Computed values

| crystal | space group | case | functional | result |
|---|---|---|---|---|
| Cu₃SbTe₄ | I4̄2m | - | HSE12s | cell volume per atom 28.4 Å3/atom |
| V₅WC₃ | P3m1 | - | MACE-MPA-0 (machine-learned potential) | GH 92.17 GPa; Young's modulus (Voigt–Reuss–Hill average) 246.5 GPa; elastic stiffness coefficient c11 407.7 GPa; elastic stiffness coefficient c12 164.3 GPa; elastic stiffness coefficient c13 176.4 GPa; elastic stiffness coefficient c33 418.5 GPa |
| Na2CdSnS3Se | Cm | - | GGA-PBEsol | Debye temperature from elastic constants 157.7 K |
| Zr3In | P63/mmc | - | GGA-PBEsol | minimum optical phonon frequency ω_min at the Γ point (imaginary modes negative) 84.42 1/cm |
| K₂SrPb₂Se₄ | C2/m | - | r2SCAN meta-GGA | minimum optical phonon frequency ω_min at the Γ point (imaginary modes negative) 31.31 1/cm |
| AgCu₂Al | I4/mmm | - | WC | cell volume per atom 13.5 Å3/atom |
| TaWSe3Te | P3m1 | - | r²SCAN+D3(BJ)+SOC | near-Fermi-level density of states (DOS, window half-width ≈ 0.2 eV) 0.421 states/eV per atom |
| ZnSc₂GeN₄ | I4̄ | cell parameters taken from ZnSc₂SnN₄ | r²SCAN0+SOC | computed minimum direct energy gap 4.947 eV |